* GaRuFeNb (F-43m): r2SCAN meta-GGA number of electrons in occupied 4d states per Nb atom 4.1, centre of gravity of the occupied Nb 4d states with respect to the top of the valence band -3.46 eV, number of electrons in occupied 3d states per Fe atom 6.9, centre of gravity of the occupied Fe 3d states with respect to the top of the valence band -1.91 eV, number of electrons in occupied 4d states per Ru atom 7.4, centre of gravity of the occupied Ru 4d states with respect to the top of the valence band -3.14 eV
* BiMnBaF (P4/nmm): r2SCAN+rVV10 number of electrons in occupied 6p states per Bi atom 4.5, centre of gravity of the occupied Bi 6p states with respect to the top of the valence band -1.98 eV, number of electrons in occupied 2p states per F atom 5.7, centre of gravity of the occupied F 2p states with respect to the top of the valence band -5.97 eV
* ScCuCsF$_6$ (Imma): r2SCAN+U number of electrons in occupied 5p states per Cs atom 6.0, centre of gravity of the occupied Cs 5p states with respect to the top of the valence band -6.12 eV, number of electrons in occupied 3d states per Cu atom 9.1, centre of gravity of the occupied Cu 3d states with respect to the top of the valence band -2.83 eV, number of electrons in occupied 3d states per Sc atom 1.0, centre of gravity of the occupied Sc 3d states with respect to the top of the valence band -3.76 eV
* TiKHF$_6$ (P1): r2SCAN meta-GGA number of electrons in occupied 3p states per K atom 6.0, centre of gravity of the occupied K 3p states with respect to the top of the valence band -8.79 eV, number of electrons in occupied 3d states per Ti atom 1.8, centre of gravity of the occupied Ti 3d states with respect to the top of the valence band -2.43 eV, number of electrons in occupied 1s states per H atom 0.3, centre of gravity of the occupied H 1s states with respect to the top of the valence band -5.75 eV
* BaSi (Pnma): r2SCAN meta-GGA number of electrons in occupied 5p states per Ba atom 6.0, E$_F$-referenced center of mass of the occupied Ba 5p partial DOS -14.07 eV, number of electrons in occupied 3p states per Si atom 3.6, E$_F$-referenced center of mass of the occupied Si 3p partial DOS -2.29 eV
* Rh$_4$MgLa (F-43m): r2SCAN meta-GGA number of electrons in occupied 5d states per La atom 2.4, E$_F$-referenced center of mass of the occupied La 5d partial DOS -2.50 eV, number of electrons in occupied 4f states per La atom 0.2, E$_F$-referenced center of mass of the occupied La 4f partial DOS -1.75 eV, number of electrons in occupied 4d states per Rh atom 8.3, E$_F$-referenced center of mass of the occupied Rh 4d partial DOS -2.28 eV
* SbAsSe$_3$ (Pnma): r2SCAN+rVV10 number of electrons in occupied 4p states per Se atom 4.4, centre of gravity of the occupied Se 4p states with respect to the top of the valence band -2.77 eV
* Eu$_2$CuS$_2$O$_{12}$H$_4$ (P2$_1$/c): r2SCAN+U number of electrons in occupied 1s states per H atom 0.3, centre of gravity of the occupied H 1s states with respect to the top of the valence band -6.02 eV, number of electrons in occupied 3p states per S atom 1.2, centre of gravity of the occupied S 3p states with respect to the top of the valence band -6.91 eV, number of electrons in occupied 2p states per O atom 4.9, centre of gravity of the occupied O 2p states with respect to the top of the valence band -3.54 eV
* Co$_4$GdB (P6/mmm): r2SCAN meta-GGA number of electrons in occupied 2p states per B atom 2.7, E$_F$-referenced center of mass of the occupied B 2p partial DOS -4.15 eV
* BiSr$_4$NTe (I4mm): r2SCAN+rVV10 number of electrons in occupied 5s states per Te atom 1.8, centre of gravity of the occupied Te 5s states with respect to the top of the valence band -11.21 eV, number of electrons in occupied 5p states per Te atom 5.3, centre of gravity of the occupied Te 5p states with respect to the top of the valence band -2.90 eV
* Ca3ZnIn2 (Cmmm): r2SCAN meta-GGA number of electrons in occupied 3d states per Zn atom 10, E$_F$-referenced center of mass of the occupied Zn 3d partial DOS -7.15 eV, number of electrons in occupied 5s states per In atom 1.6, E$_F$-referenced center of mass of the occupied In 5s partial DOS -5.25 eV, number of electrons in occupied 5p states per In atom 2.9, E$_F$-referenced center of mass of the occupied In 5p partial DOS -1.54 eV
* Sn$_3$In$_3$La$_{10}$ (P-62m): r2SCAN meta-GGA number of electrons in occupied 5p states per In atom 2.3, E$_F$-referenced center of mass of the occupied In 5p partial DOS -0.93 eV, number of electrons in occupied 5s states per Sn atom 1.4, E$_F$-referenced center of mass of the occupied Sn 5s partial DOS -6.90 eV, number of electrons in occupied 5p states per Sn atom 2.9, E$_F$-referenced center of mass of the occupied Sn 5p partial DOS -1.54 eV
* CoPbCs$_2$Br$_6$ (C2/m): r2SCAN+U+rVV10 number of electrons in occupied 5p states per Cs atom 6.0, centre of gravity of the occupied Cs 5p states with respect to the top of the valence band -7.21 eV, number of electrons in occupied 6s states per Pb atom 2.0, centre of gravity of the occupied Pb 6s states with respect to the top of the valence band -6.30 eV, number of electrons in occupied 6p states per Pb atom 1.5, number of electrons in occupied 3d states per Co atom 7.3
* AuScS2 (C2/c): r2SCAN meta-GGA number of electrons in occupied 5d states per Au atom 9.6, centre of gravity of the occupied Au 5d states with respect to the top of the valence band -2.84 eV, number of electrons in occupied 3d states per Sc atom 1.6, number of electrons in occupied 3p states per S atom 4.8, centre of gravity of the occupied S 3p states with respect to the top of the valence band -2.96 eV
* BiTiRuO6 (P312): r2SCAN meta-GGA number of electrons in occupied 6s states per Bi atom 1.8, centre of gravity of the occupied Bi 6s states with respect to the top of the valence band -8.74 eV, number of electrons in occupied 6p states per Bi atom 1.1, centre of gravity of the occupied Bi 6p states with respect to the top of the valence band -4.78 eV, number of electrons in occupied 3d states per Ti atom 1.9, centre of gravity of the occupied Ti 3d states with respect to the top of the valence band -4.22 eV
* Mg$_5$SrSi$_3$ (Cmcm): r2SCAN meta-GGA number of electrons in occupied 3p states per Si atom 4.5, E$_F$-referenced center of mass of the occupied Si 3p partial DOS -2.22 eV
* MoLaB$_3$ (P2$_1$/m): r2SCAN meta-GGA number of electrons in occupied 5d states per La atom 2.3, E$_F$-referenced center of mass of the occupied La 5d partial DOS -3.11 eV, number of electrons in occupied 4f states per La atom 0.2, E$_F$-referenced center of mass of the occupied La 4f partial DOS -1.83 eV, number of electrons in occupied 4d states per Mo atom 5.1, E$_F$-referenced center of mass of the occupied Mo 4d partial DOS -3.13 eV
* Ca2Rh2ZnAl (Ibam): r2SCAN meta-GGA number of electrons in occupied 4d states per Rh atom 8.9, E$_F$-referenced center of mass of the occupied Rh 4d partial DOS -2.20 eV, number of electrons in occupied 3d states per Zn atom 10, E$_F$-referenced center of mass of the occupied Zn 3d partial DOS -7.16 eV, number of electrons in occupied 3p states per Al atom 2.2, E$_F$-referenced center of mass of the occupied Al 3p partial DOS -3.57 eV
* RbScCr2O8 (P-3m1): r2SCAN meta-GGA number of electrons in occupied 2p states per O atom 4.7, centre of gravity of the occupied O 2p states with respect to the top of the valence band -2.09 eV
* V$_3$Cr$_2$TlS$_8$ (Cm): r2SCAN meta-GGA number of electrons in occupied 6s states per Tl atom 1.8, centre of gravity of the occupied Tl 6s states with respect to the top of the valence band -5.06 eV, number of electrons in occupied 6p states per Tl atom 0.9, number of electrons in occupied 3d states per Cr atom 4.7, centre of gravity of the occupied Cr 3d states with respect to the top of the valence band -2.58 eV, number of electrons in occupied 3d states per V atom 3.7
* Bi$_6$O$_8$F (R-3): r2SCAN meta-GGA number of electrons in occupied 2p states per F atom 5.6, E$_F$-referenced center of mass of the occupied F 2p partial DOS -5.90 eV
* Pt$_2$MgSc (Cmmm): r2SCAN meta-GGA number of electrons in occupied 3d states per Sc atom 1.9, E$_F$-referenced center of mass of the occupied Sc 3d partial DOS -3.33 eV, number of electrons in occupied 5d states per Pt atom 9.2, E$_F$-referenced center of mass of the occupied Pt 5d partial DOS -3.78 eV
* BiZnO3 (R3): r2SCAN meta-GGA number of electrons in occupied 6s states per Bi atom 1.4, centre of gravity of the occupied Bi 6s states with respect to the top of the valence band -9.12 eV, number of electrons in occupied 6p states per Bi atom 1.2, centre of gravity of the occupied Bi 6p states with respect to the top of the valence band -4.52 eV, number of electrons in occupied 3d states per Zn atom 9.9, centre of gravity of the occupied Zn 3d states with respect to the top of the valence band -5.07 eV
* AcO$_2$H$_2$Cl (P2$_1$/m): r2SCAN meta-GGA number of electrons in occupied 1s states per H atom 0.3, centre of gravity of the occupied H 1s states with respect to the top of the valence band -4.82 eV, number of electrons in occupied 3p states per Cl atom 5.4, centre of gravity of the occupied Cl 3p states with respect to the top of the valence band -1.34 eV
* ZnErCsTe$_3$ (Cmcm): r2SCAN+rVV10 number of electrons in occupied 5p states per Cs atom 6.0, centre of gravity of the occupied Cs 5p states with respect to the top of the valence band -8.62 eV, number of electrons in occupied 5d states per Er atom 1.9, number of electrons in occupied 3d states per Zn atom 10, centre of gravity of the occupied Zn 3d states with respect to the top of the valence band -7.00 eV, number of electrons in occupied 5s states per Te atom 1.8
* Ba$_3$SiN$_3$H (Cmce): r2SCAN meta-GGA number of electrons in occupied 1s states per H atom 1.6, centre of gravity of the occupied H 1s states with respect to the top of the valence band -2.94 eV
* C$_{16}$H$_{14}$N$_2$O$_4$S (P2$_1$): r2SCAN+rVV10 number of electrons in occupied 2p states per C atom 2.8, centre of gravity of the occupied C 2p states with respect to the top of the valence band -4.69 eV, number of electrons in occupied 1s states per H atom 0.7, centre of gravity of the occupied H 1s states with respect to the top of the valence band -5.54 eV, number of electrons in occupied 2p states per O atom 4.6, centre of gravity of the occupied O 2p states with respect to the top of the valence band -3.87 eV
* Mg$_3$Sr$_2$H$_{10}$ (C2/m): r2SCAN meta-GGA number of electrons in occupied 1s states per H atom 1.7, centre of gravity of the occupied H 1s states with respect to the top of the valence band -2.33 eV
* GaRh$_3$Mg$_2$ (P-3m1): r2SCAN meta-GGA number of electrons in occupied 4d states per Rh atom 8.7, E$_F$-referenced center of mass of the occupied Rh 4d partial DOS -2.03 eV, number of electrons in occupied 4s states per Ga atom 1.2, E$_F$-referenced center of mass of the occupied Ga 4s partial DOS -6.97 eV, number of electrons in occupied 4p states per Ga atom 2.4, E$_F$-referenced center of mass of the occupied Ga 4p partial DOS -3.36 eV
* C$_6$H$_{14}$O$_2$S$_2$ (P-1): r2SCAN+rVV10 number of electrons in occupied 2p states per C atom 3.2, centre of gravity of the occupied C 2p states with respect to the top of the valence band -5.11 eV, number of electrons in occupied 1s states per H atom 0.7, centre of gravity of the occupied H 1s states with respect to the top of the valence band -5.52 eV, number of electrons in occupied 2p states per O atom 4.8, centre of gravity of the occupied O 2p states with respect to the top of the valence band -2.90 eV
* H$_3$O$_4$SF (Pnma): r2SCAN+rVV10 number of electrons in occupied 1s states per H atom 0.4, centre of gravity of the occupied H 1s states with respect to the top of the valence band -8.23 eV, number of electrons in occupied 3p states per S atom 1.3, centre of gravity of the occupied S 3p states with respect to the top of the valence band -6.03 eV, number of electrons in occupied 2p states per O atom 4.9, centre of gravity of the occupied O 2p states with respect to the top of the valence band -3.31 eV
* Na3Th(PO4)(P2O7) (P-1): r2SCAN meta-GGA number of electrons in occupied 2p states per O atom 5.0, centre of gravity of the occupied O 2p states with respect to the top of the valence band -2.44 eV